Simulation summary

Calculations on Rh$_3$MnSb$_4$ (space group P2/m) with r²SCAN+rVV10 yield a density of 8.90 g cm⁻³, an E$_{hull}$ (compound itself excluded from the hull) of 64 meV atom⁻¹ and a density of states at the Fermi level of 0.25 per eV per atom.
Calculations on ZnCO3·5H2O (space group P21/c) with r²SCAN+rVV10 yield a density of 2.18 g cm⁻³, an E$_{hull}$ (compound itself excluded from the hull) of 9 meV atom⁻¹ and a crystal binding energy relative to isolated atoms of 3.97 eV atom⁻¹.
Calculations on ScCoPdSn (space group P4/nmm) with r²SCAN yield a density of 8.37 g cm⁻³, an E$_{hull}$ (compound itself excluded from the hull) of 14 meV atom⁻¹, a crystal binding energy relative to isolated atoms of 4.67 eV atom⁻¹ and a density of states at the Fermi level of 0.33 per eV per atom.
Calculations on Au$_4$Mn (space group I4/m) with r²SCAN yield a density of 16.42 g cm⁻³, an E$_{hull}$ (compound itself excluded from the hull) of -11 meV atom⁻¹, a crystal binding energy relative to isolated atoms of 3.58 eV atom⁻¹ and a density of states at the Fermi level of 0.29 per eV per atom. Measurements on Au4Mn (I4/m) find a density of 16.7 g/cm³ (ordered tetragonal).
Calculations on FeCsO$_2$ (space group Pbcm) with r²SCAN+U yield a density of 4.88 g cm⁻³.
With r²SCAN, we obtain for RhCo$_4$Ni$_4$S$_8$ (space group F-43m) a density of 5.57 g cm⁻³, an E$_{hull}$ (compound itself excluded from the hull) of 3 meV atom⁻¹, a crystal binding energy relative to isolated atoms of 4.41 eV atom⁻¹ and a density of states at the Fermi level of 0.50 per eV per atom.
With r²SCAN+U, we obtain for InFeZnO$_4$ (space group C2/m) a density of 6.00 g cm⁻³ and an E$_{hull}$ (compound itself excluded from the hull) of 1 meV atom⁻¹.
Calculations on iron monoboride (space group Cmcm) with r²SCAN yield a density of 6.87 g cm⁻³, an E$_{hull}$ (compound itself excluded from the hull) of -51 meV atom⁻¹, a crystal binding energy relative to isolated atoms of 5.69 eV atom⁻¹ and a density of states at the Fermi level of 0.46 per eV per atom. In experiments on FeB (Pnma), the density is 6.75 g/cm³.
Calculations on TlPd$_2$CoH (space group Pmmm) with r²SCAN yield a density of 12.03 g cm⁻³, an E$_{hull}$ (compound itself excluded from the hull) of 182 meV atom⁻¹, a crystal binding energy relative to isolated atoms of 3.48 eV atom⁻¹ and a density of states at the Fermi level of 0.23 per eV per atom.
Calculations on LiB$_2$H$_7$ (space group C2) with r²SCAN yield a density of 0.66 g cm⁻³, an E$_{hull}$ (compound itself excluded from the hull) of 58 meV atom⁻¹ and a crystal binding energy relative to isolated atoms of 3.24 eV atom⁻¹.
With r²SCAN, we obtain for TaTiBO$_6$ (space group P-42$_1$m) a density of 6.82 g cm⁻³, an E$_{hull}$ (compound itself excluded from the hull) of 261 meV atom⁻¹ and a crystal binding energy relative to isolated atoms of 6.76 eV atom⁻¹.
With r²SCAN+rVV10, we obtain for AgNi$_3$As$_3$ (space group Pm) a density of 8.26 g cm⁻³, an E$_{hull}$ (compound itself excluded from the hull) of 49 meV atom⁻¹, a crystal binding energy relative to isolated atoms of 4.09 eV atom⁻¹ and a density of states at the Fermi level of 0.44 per eV per atom.
With r²SCAN, we obtain for Mn2TlAs2 (space group I4/mmm) a density of 6.93 g cm⁻³, an E$_{hull}$ (compound itself excluded from the hull) of 58 meV atom⁻¹, a crystal binding energy relative to isolated atoms of 3.16 eV atom⁻¹ and a density of states at the Fermi level of 0.24 per eV per atom.
Calculations on ZnRhTa (space group P4/mmm) with r²SCAN yield a density of 12.80 g cm⁻³, an E$_{hull}$ (compound itself excluded from the hull) of 96 meV atom⁻¹, a crystal binding energy relative to isolated atoms of 5.34 eV atom⁻¹ and a density of states at the Fermi level of 0.45 per eV per atom.
With r²SCAN+D4, we obtain for WLi$_2$S$_4$ (space group I-42m) a density of 3.13 g cm⁻³.
Calculations on Rh$_2$BaSiS$_6$ (space group C2/m) with r²SCAN yield a density of 4.22 g cm⁻³, an E$_{hull}$ (compound itself excluded from the hull) of 147 meV atom⁻¹ and a crystal binding energy relative to isolated atoms of 4.48 eV atom⁻¹.
With r²SCAN+rVV10, we obtain for Cu$_3$VP$_2$ (space group P4$_2$/mcm) a density of 6.13 g cm⁻³, an E$_{hull}$ (compound itself excluded from the hull) of 113 meV atom⁻¹, a crystal binding energy relative to isolated atoms of 4.33 eV atom⁻¹ and a density of states at the Fermi level of 0.29 per eV per atom.
Calculations on copper(II) chromate (space group Cmcm) with r²SCAN+U yield a density of 4.28 g cm⁻³.
With r²SCAN, we obtain for Cr4VWS12 (space group Amm2) a density of 4.18 g cm⁻³, an E$_{hull}$ (compound itself excluded from the hull) of 137 meV atom⁻¹, a crystal binding energy relative to isolated atoms of 4.22 eV atom⁻¹ and a density of states at the Fermi level of 0.18 per eV per atom.
Calculations on PbTi$_9$Si$_2$C$_6$ (space group R3m) with r²SCAN yield a density of 5.62 g cm⁻³, a crystal binding energy relative to isolated atoms of 6.43 eV atom⁻¹ and a density of states at the Fermi level of 0.332 per eV per atom.
With r²SCAN+rVV10, we obtain for MoCoNiS$_4$ (space group Pm) a density of 5.08 g cm⁻³, an E$_{hull}$ (compound itself excluded from the hull) of 177 meV atom⁻¹, a crystal binding energy relative to isolated atoms of 4.57 eV atom⁻¹ and a density of states at the Fermi level of 0.33 per eV per atom.
With r²SCAN+U, we obtain for MgCu$_3$O$_4$ (space group P-43n) a density of 5.75 g cm⁻³.
With r²SCAN+U, we obtain for CrFeBa$_2$O$_5$ (space group P4/nmm) a density of 5.99 g cm⁻³, an E$_{hull}$ (compound itself excluded from the hull) of 95 meV atom⁻¹ and a density of states at the Fermi level of 0.06 per eV per atom.
Calculations on Bi$_4$Zn$_3$Ba$_3$ (space group R-3m) with r²SCAN yield a density of 7.28 g cm⁻³, an E$_{hull}$ (compound itself excluded from the hull) of 187 meV atom⁻¹, a crystal binding energy relative to isolated atoms of 2.50 eV atom⁻¹ and a density of states at the Fermi level of 0.22 per eV per atom.